{"formula": "rutile TiO2", "case": "vanadium replacing titanium, overall spin moment 1 μB when the defect charge is 0, 2 μB when it is -1", "xc": "r²SCAN", "remark": "depends on the cell's size; the host also self-traps holes; from an extrapolated curve; such barriers missed their lab check, and real ones can be far lower", "Marcus barrier for valence-band hole capture by the -1 charge state [eV]": 0.31}
{"formula": "amorphous Ga-Zn oxide (Ga:Zn = 2:1)", "case": "Ga atom (bonded to 4 O; 3.34 Å from the defect) at an O vacancy (charge 0; the missing O was bonded to 3 Ga; nearest metals Ga at 1.4 Å, Ga at 2.2 Å, Ga at 2.8 Å, Zn at 3.3 Å and Ga at 3.3 Å)", "xc": "LAK on r2SCAN geometries", "remark": "such values missed their lab check; a learned potential made the glass", "NQCC C_Q for Ga-71 [MHz]": -18.4}
{"formula": "indium gallium oxide (amorphous, 2 In per 1 Ga)", "case": "In atom (bonded to 5 O; to 6 O without the defect; 2.45 Å from the defect) at an O vacancy holding one H (charge +1; as H on metal; the missing O was bonded to 2 In and 1 Ga; nearest metals In at 1.9 Å, Ga at 2.0 Å, In at 2.5 Å, In at 3.4 Å and In at 3.4 Å)", "xc": "r²SCAN", "remark": "such values missed their lab check, which had only other elements; a learned potential made the glass", "¹¹⁵In quadrupolar coupling constant C_Q [MHz]": 294, "EFG asymmetry parameter η": 0.81}
{"formula": "a Mo vacancy near the interface of amorphous HfO2 on monolayer MoS2", "case": "3.1 Å into the monolayer MoS2 from interface 2, at a site bonded to 6 S", "xc": "HSE06+D3(BJ)", "remark": "one site in one model; the carrier is trapped on other atoms nearby; this method missed its lab check", "95Mo isotropic hyperfine interaction at the main spin-bearing atom, charge state 0 [MHz]": 25.4}
{"formula": "the reaction CHCHCHCHCCHCH* → CHCHCCHCHCHC* + H* on Rh(100)", "xc": "rev-vdW-DF2", "transition-state C–H bond length for the bond being broken [Å]": 1.49, "magnitude of the imaginary vibrational wavenumber at the saddle point, slab kept rigid [cm⁻¹]": 708, "transition-state net Bader charge of the adsorbate [e]": -0.73, "ΔE_ZPE‡ for the forward reaction [eV]": -0.18}
{"formula": "N on Si's site near the interface of pseudomorphic Si0.75Ge0.25 on Si(001)", "case": "3.7 Å into the Si from interface 1, Si coordination 4", "xc": "HISS", "remark": "one site in one model; the same calculation in HSE06 missed its lab check", "defect transition level (+1/0) above E_V of Si0.75Ge0.25 [eV]": 0.19, "defect transition level (0/-1) above E_V of Si0.75Ge0.25 [eV]": 0.91}
{"formula": "α-cristobalite SiO2(101) with 4.9 single silanols per nm²", "case": "band of the skeletal bend at Mo bonded to three N and O (mixed with the skeletal bend at N bonded to two C and Mo; 2 modes per cell) at the reacting site before the step O-Mo(NMe2)3* → O-MoH(NMe2)2* + MeN=CH2 (earlier: Mo(NMe2)4 binds at O-H and loses NMe2 as HNMe2), 1.6 nm² cell", "xc": "r2SCAN+rVV10", "remark": "not checked against measurements; less sure, as it couples to atoms that were held", "I_IR per cell (E ⊥ surface) [km/mol]": 3.7}
{"formula": "wurtzite GaN", "case": "Ca_Ga-Si_Ga, charge 0, C1 symmetry, local vibrational mode: the highest of 9, mainly a stretch of N-Si", "xc": "RPBE at r2SCAN's lattice", "harmonic frequency ω [cm⁻¹]": 876}
{"formula": "beta-Ga2O3", "sg": "C2/m, No. 12", "case": "v_O-v_O, charge +1, spin 1/2, on the O site with 3 Ga at a mean 1.91 Å and the O site with 3 Ga at a mean 1.87 Å, about C1 symmetry, nucleus: Ga with 5 O at 1.90 to 2.03 Å, 3.57 Å from the atom with the most spin", "xc": "DD-PBE0 on HSE06 geometries", "remark": "this charge is never the stable one; the isotropic part lacks core polarization", "Fermi contact term for ⁶⁹Ga [MHz]": 178, "⁶⁹Ga anisotropic hyperfine parameter b (A∥ = a + 2b) [MHz]": 11.4}
{"formula": "free-standing (101) slab of tetragonal (P42/nmc) HfO2 with 6 cation layers", "case": "indexed on a 3.6 × 3.6 × 5.2 Å cell, with 2 H2O taken up on each face, doped with 1 Si for Hf per 45 Å² cell, dopants in the second cation layer at the face with the lower vacuum level before doping", "xc": "r2SCAN+rVV10", "remark": "this method missed its lab check", "energy change on moving Si from the middle of the film to this site (negative if favorable) [eV per Si]": -0.427}
{"formula": "AlH(CH3)2 adspecies on the Al termination of Ni2Al3(10-11)", "xc": "detailed balance with unit sticking on rev-vdW-DF2", "remark": "this method missed its lab check on binding energies", "log₁₀ of the desorption rate coefficient in s⁻¹ at 200 °C": -1.6, "log₁₀ of the desorption rate coefficient in s⁻¹ at 300 °C": 1.6, "log₁₀ of the desorption rate coefficient in s⁻¹ at 400 °C": 3.8}
{"formula": "underdense amorphous InGaZnO4 of density 4.75 g/cm³", "case": "H atom (neighbours Ga at 1.57 Å (which has 3 O), In at 2.17 Å (5 O); nearest O at 2.54 and 2.72 Å) at an O vacancy with one H 3.6 Å away (charge 0; as H on metal; the missing O was bonded to 1 In, 2 Ga and 1 Zn; the metals nearest to the vacant site are Ga at 1.8 Å, Zn at 2.7 Å, Ga at 3.0 Å, Ga at 3.4 Å and Ga at 3.7 Å)", "xc": "LAK on r2SCAN geometries", "remark": "not checked against measurements; a learned potential made the glass; this form is never the stable one in HSE06", "isotropic part of the ¹H hyperfine tensor [MHz]": 9.3, "A_min(¹H) (hyperfine principal value of smallest magnitude) [MHz]": 8.0, "A_mid(¹H) (hyperfine principal value of intermediate magnitude) [MHz]": 8.3, "¹H hyperfine interaction along the principal axis of strongest coupling [MHz]": 11.5}
{"formula": "thermal ALD of platinum films on Pt(111) from PtF6, with HCOOH as the second reactant", "case": "doses: 10 Pa for 2 s then 100 Pa for 10 s, with 5 s purges", "xc": "a mean-field microkinetic model on rev-vdW-DF2 (worse than guessing on published processes)", "remark": "this model missed its lab check; the precursor may go on decomposing, so the real window may end far lower; the film may be impure; by-products leave only because the model's crowding weakens their binding; near this end, the outcome rests on a by-product's vapour pressure, which is very unsure", "minimum temperature of the ALD window, scanned from 50 to 400 °C [°C]": 75}
{"formula": "gallium zinc oxide (amorphous, 5 Ga per 1 Zn)", "case": "Ga atom (neighbours O at 1.81, 1.83, 1.90 and 1.93 Å; nearest metal Ga at 2.74 Å; 2.48 Å from the defect) at interstitial H (charge +1; as a hydroxyl; nearest metals Ga at 2.5 Å, Ga at 2.5 Å, Ga at 2.8 Å, Zn at 3.1 Å and Zn at 3.3 Å)", "xc": "HSE06 on r2SCAN geometries", "remark": "such values missed their lab check; a learned potential made the glass", "NQCC C_Q for Ga-71 [MHz]": -29.5, "EFG asymmetry parameter η": 0.60}
{"formula": "a single In adatom on Ta(100)", "xc": "transition-state theory on PBEsol with r2SCAN+rVV10's prefactor", "remark": "the same calculation in r2SCAN+rVV10 missed its lab check on barriers", "single-path hopping rate in the most favorable direction at 25 °C [s⁻¹]": 0.0024, "single-path hopping rate in the most favorable direction at 100 °C [s⁻¹]": 2.6, "single-path hopping rate in the most favorable direction at 250 °C [s⁻¹]": 7700, "single-path hopping rate in the most favorable direction at 400 °C [s⁻¹]": 640000}
{"formula": "monoclinic (P21/c) HfO2 with N on 1.56% of the anion sites and H on 1.56% of the anion sites", "case": "stress-free, Hf32O62NH cell", "xc": "r2SCAN+rVV10", "ECN of N": 4.0, "mean N bond length [Å]": 2.134}
{"formula": "ordered In0.25Al0.75P", "sg": "P-43m, No. 215", "case": "Au_Al center, ordered alloy, chemical potentials referenced to the elemental phases", "xc": "HSE06", "remark": "not checked against measurements", "formation energy for E_F in the middle of the band gap [eV]": 2.95, "equilibrium charge state for a mid-gap Fermi level [e]": -1, "defect formation energy of the +1 charge state for E_F at the valence band edge [eV]": 2.95, "defect formation energy of the 0 charge state for E_F at the valence band edge [eV]": 3.24, "defect formation energy of the -1 charge state for E_F at the valence band edge [eV]": 4.15, "defect formation energy of the -2 charge state for E_F at the valence band edge [eV]": 5.57}
{"formula": "Σ3 (111)[1-10] symmetric tilt grain-boundary diffusion of the substitutional Ag–vacancy pair, vacancy on Al sites, in CsCl-type IrAl", "xc": "r²SCAN", "remark": "not checked against measurements", "energy barrier to migration along [1-10] [eV]": 1.90, "energy barrier to migration along [11-2] [eV]": 1.90, "lowest-direction migration energy relative to bulk [eV]": -0.90, "migration barrier in the easiest direction minus the bulk's, plus the segregation energy [eV]": 0.21}
{"formula": "Ge dangling bond backed by Si_2Ge, with added Cl, in the interface region of SiO2 on a strain-relaxed Si0.25Ge0.75(001) substrate", "case": "Si0.25Ge0.75 side of interface 1, d = 1.4 Å", "xc": "HISS", "remark": "one site in one model; shallow levels aren't counted; a lower structure may be missing", "sole stable charge state within the Si0.25Ge0.75 band gap [e]": 0.00}
{"formula": "orthorhombic Sb2Se3", "sg": "Pnma", "case": "O on Se's site, on the 4c site with 3 Sb neighbours at a mean 2.76 Å, with the pure elements as reservoirs", "xc": "HSE06", "remark": "a lower state may be missing; not checked against measurements", "formation energy for E_F in the middle of the band gap [eV]": -1.06, "equilibrium charge state for a mid-gap Fermi level [e]": 0.00, "defect formation energy of the 0 charge state for E_F at the valence band edge [eV]": -1.06}
{"formula": "clean monoclinic HfO2(-111) surface", "case": "one impact of a neutral 50 eV Kr atom, normal incidence, impact line 0.80 Å from an O atom 1.2 Å below the top and 1.59 Å from a Hf atom 1.2 Å below the top, slab at 0 K", "xc": "r2SCAN+rVV10 on r2SCAN geometries", "remark": "not checked against measurements; one trajectory, not a mean", "net energy change of the relaxed slab plus any departed species at rest, relative to the pristine slab and the free projectile [eV]": 6.10}
{"formula": "gaseous TiF3(NH3)", "case": "name: amminetrifluorotitanium", "xc": "G0W0@ωB97X-D3(BJ)//ωB97X-D3(BJ)", "remark": "not checked against measurements", "IE of occupied level 7, numbered from the top with degenerate levels merged [eV]": 14.8, "IE of occupied level 8, numbered from the top with degenerate levels merged [eV]": 15.2, "IE of occupied level 9, numbered from the top with degenerate levels merged [eV]": 19.0, "IE of occupied level 10, numbered from the top with degenerate levels merged [eV]": 30.0, "IE of occupied level 11, numbered from the top with degenerate levels merged [eV]": 34.2, "IE of occupied level 12, numbered from the top with degenerate levels merged [eV]": 35.0}
{"formula": "alpha-Al2O3", "case": "C_Al-Cl_O, net charge 0 e", "xc": "r²SCAN", "net atomic charge from Bader analysis for one O atom 1.7 Å from the center of the defect [e]": -1.43, "net atomic charge from Bader analysis for one O atom 1.8 Å from the center of the defect [e]": -1.43, "mean Bader charge on 2 O atoms at 2.6 Å from the defect centre [e]": -1.63, "net atomic charge from Bader analysis for one O atom 2.8 Å from the center of the defect [e]": -1.67, "mean Bader charge on 2 O atoms at 2.9 Å from the defect centre [e]": -1.65, "mean Bader charge on 3 Al atoms at 2.9 Å from the defect centre [e]": 2.50}
{"formula": "bare Ru(0001)", "case": "band of the skeletal bend at CH bonded to two C and Ru (mixed with the skeletal bend at Ru bonded to two C and 9 Ru; bend of CH bonded to two C and Ru; the higher in wavenumber of 2 such; one mode per cell) at the reacting site before the step C5H5* → C5H4* + H* (earlier: Cp is adsorbed alone), 1.0 nm² cell", "xc": "r2SCAN+rVV10", "remark": "such values missed their lab check in r2SCAN+rVV10", "harmonic frequency ω [cm⁻¹]": 770}